{"formula": "francium manganese chloride (FrMnCl3)", "sg": "P63/mmc", "case": "Bi substituting for Mn (Bi_Mn), site fraction 1/6", "xc": "rSCAN", "remark": "doubtful: it includes the strain energy of another functional's geometry", "substitutional energy [eV]": 3.47}
{"formula": "scandium iron tin oxide (ScFe2SnO6)", "sg": "R3", "case": "In substituting for Sn (In_Sn), site fraction 1/4", "xc": "r²SCAN+rVV10", "remark": "doubtful: it includes the strain energy of another functional's geometry", "substitutional energy [eV]": -0.71}
{"formula": "Y6PtTe3S2", "sg": "C2/m", "case": "Br substituting for Te (Br_Te) (site 1 of 2), site fraction 1/12", "xc": "r2SCAN", "substitutional energy [eV]": 0.36}
{"formula": "tungsten titanium carbide (WTiC2)", "sg": "Pmm2", "case": "Zr substituting for Ti (Zr_Ti), site fraction 1/8", "xc": "r²SCAN+SOC", "substitutional energy [eV]": 0.33}
{"formula": "BaLaPd2Sb2", "sg": "P-3m1", "case": "Bi substituting for Sb, 1 in 8", "xc": "rMS-RPBEl", "remark": "doubtful: it includes the strain energy of another functional's geometry", "substitutional energy [eV]": 0.61}
{"formula": "Zr-Pd-Cu-In compound Zr2PdCu3In2", "sg": "P-4m2", "case": "Sn substituting for In (Sn_In), site fraction 1/8", "xc": "vdW-DF2", "remark": "doubtful: it includes the strain energy of another functional's geometry", "substitutional energy [eV]": 0.22}
{"formula": "Au-Ag compound Au5Ag4", "sg": "I4/mmm", "case": "Hg substituting for Au (Hg_Au) (next to 4 Ag and 8 Au), site fraction 1/15", "xc": "optB88-vdW", "remark": "doubtful: it includes the strain energy of another functional's geometry", "substitutional energy [eV]": 0.38}
{"formula": "GeSi13", "sg": "Cm", "case": "Ga substituting for Si (Ga_Si) (site 7 of 7), site fraction 1/65", "xc": "r²SCAN+rVV10", "remark": "doubtful", "substitutional energy [eV]": 0.45}
{"formula": "cobalt gallium germanide (CoGaGe)", "sg": "Pnma", "case": "Ir substituting for Co (Ir_Co), site fraction 1/8", "xc": "PET-OMat-S (machine-learned potential)", "substitutional energy [eV]": 0.06}
{"formula": "yttrium germanide (YGe)", "sg": "Pnma", "case": "In substituting for Ge (In_Ge), site fraction 1/16", "xc": "HSE06", "remark": "doubtful: it includes the strain energy of another functional's geometry", "substitutional energy [eV]": 0.92}
{"formula": "kesterite Cu2ZnGeS4", "sg": "I-4", "case": "P substituting for Zn, 1 in 5", "xc": "PBEsol", "substitutional energy [eV]": 3.49}
{"formula": "calcium nickel indium antimonide (Ca2Ni4InSb3)", "sg": "C222", "case": "Ba substituting for Ca (Ba_Ca), site fraction 1/6", "xc": "r²SCAN+SOC", "remark": "doubtful: it includes the strain energy of another functional's geometry", "substitutional energy [eV]": 0.23}
{"formula": "ramsdellite TiO2", "sg": "Pnma", "case": "Pt substituting for Ti, 1 in 8", "xc": "LDA", "remark": "doubtful: it includes the strain energy of another functional's geometry", "substitutional energy [eV]": 8.22}
{"formula": "IrPtSi4", "sg": "Fddd", "case": "Ga substituting for Si, 1 in 16", "xc": "r²SCAN+SOC", "remark": "doubtful: it includes the strain energy of another functional's geometry", "substitutional energy [eV]": -0.01}
{"formula": "SiO2", "sg": "C2/m", "case": "H substituting for O (H_O) (site 4 of 8), site fraction 1/24", "xc": "r2SCAN", "substitutional energy [eV]": 7.06}
{"formula": "Zr2Si", "sg": "I4/mcm", "case": "Ti substituting for Si, 1 in 8", "xc": "PBEsol", "substitutional energy [eV]": 3.36}
{"formula": "GaAl3N2Sb2", "sg": "Cmm2", "case": "Se substituting for Sb, 1 in 8", "xc": "r²SCAN+SOC", "remark": "doubtful: it includes the strain energy of another functional's geometry", "substitutional energy [eV]": -1.06}
{"formula": "Ni-Ag-In compound Ni2AgIn", "sg": "P-3m1", "case": "Ge substituting for In (Ge_In) (6-fold site), site fraction 1/9", "xc": "HSE06", "remark": "doubtful: it includes the strain energy of another functional's geometry", "substitutional energy [eV]": -0.39}
{"formula": "La-Cu-Bi compound La3Cu3Bi4", "sg": "I-43d", "case": "As substituting for Bi (As_Bi), site fraction 1/16", "xc": "r²SCAN+D3(BJ)", "substitutional energy [eV]": -0.40}
{"formula": "A15 V3Pd", "sg": "Pm-3n", "case": "Fe substituting for Pd (Fe_Pd), site fraction 1/8", "xc": "HSE06", "substitutional energy [eV]": 0.90}
{"formula": "Cd5ZnSe3Te3", "sg": "P3m1", "case": "Sb substituting for Te (Sb_Te) (site 2 of 3), site fraction 1/9", "xc": "LDA", "remark": "doubtful: it includes the strain energy of another functional's geometry", "substitutional energy [eV]": 1.57}
{"formula": "tantalum aluminum carbide (Ta5Al3C)", "sg": "P-31m", "case": "Zn substituting for Al (Zn_Al), site fraction 1/18", "xc": "SevenNet-l3i5 (machine-learned potential)", "substitutional energy [eV]": 0.71}
{"formula": "cesium rubidium telluride (CsRbTe3)", "sg": "Cc", "case": "Sb substituting for Te (Sb_Te) (5-fold site), site fraction 1/18", "xc": "BLYP", "remark": "doubtful: it includes the strain energy of another functional's geometry", "substitutional energy [eV]": 0.32}
{"formula": "Ta-Co compound Ta3Co", "sg": "Pm-3n", "case": "Mn substituting for Ta (Mn_Ta), site fraction 1/24", "xc": "PBEsol", "substitutional energy [eV]": 0.39}
{"formula": "karrooite (MgTi2O5)", "sg": "Cmcm", "case": "Se substituting for O (Se_O) (next to 1 Mg and 3 Ti), site fraction 1/30", "xc": "PBEsol", "substitutional energy [eV]": 5.86}
{"formula": "iron aluminum silicide (FeAl3Si2)", "sg": "Pbcn", "case": "Ge substituting for Si (Ge_Si), site fraction 1/8", "xc": "optB86b-vdW", "remark": "doubtful: it includes the strain energy of another functional's geometry", "substitutional energy [eV]": 0.18}
{"formula": "CsCl-type RuSi", "case": "Pt substituting for Si (Pt_Si), site fraction 1/16", "xc": "r²SCAN+rVV10", "remark": "doubtful", "substitutional energy [eV]": 2.42}
{"formula": "Ba2Ag3GaAl4", "sg": "C222", "case": "La substituting for Ba, 1 in 6", "xc": "r2SCAN", "substitutional energy [eV]": -0.80}
{"formula": "Cu-In compound Cu7In", "sg": "Fm-3m", "case": "Li substituting for Cu (Li_Cu) (next to 10 Cu and 2 In), site fraction 1/28", "xc": "PBEsol", "substitutional energy [eV]": -0.30}
{"formula": "Sc-Zr-Ru-Fe compound ScZrRuFe", "sg": "F-43m", "case": "Ta substituting for Zr (Ta_Zr), site fraction 1/8", "xc": "r2SCAN", "remark": "doubtful", "substitutional energy [eV]": -0.25}
{"formula": "strontium rhodium arsenide (SrRh2As2)", "sg": "P21/c", "case": "Y substituting for Sr (Y_Sr), site fraction 1/8", "xc": "PBEsol", "substitutional energy [eV]": 0.09}
{"formula": "VMo7", "sg": "P4/mmm", "case": "Cr substituting for Mo (site 2 of 4), 1 in 28", "xc": "r2SCAN", "substitutional energy [eV]": 0.58}